Within r2SCAN on HSE06 geometries, arsenic on the hafnium site (AsHf) in monoclinic HfO2 (charge 0, spin 1/2, about C1 symmetry, nucleus: O with 1 As at 1.81 Å and 2 Hf at 2.12 to 2.14 Å, 1.81 Å from the atom with the most spin) (remark: this charge is never the stable one) is found to have a ¹⁷O quadrupole coupling constant of -5.43 MHz and a site spin magnetisation (Voronoi-cell integration) of 0.049 electrons.